When wurtzite CuH is calculated with r²SCAN+rVV10, the magnetization M is 0.0 Bohr magnetons per atom.